DFT results

tetragonal Zr2Si (101) (space group I4/mcm)
functional: r²SCAN
work function φ: 3.26 eV